{"compound": "Fe2CoPt3", "space_group": "P2/m", "method": "DFT (LDA)", "energy of formation [eV per atom]": -0.12}
{"compound": "monoclinic zinc orthostannate", "space_group": "C2/m", "method": "DFT-r2SCAN", "energy of formation [eV per atom]": -1.73}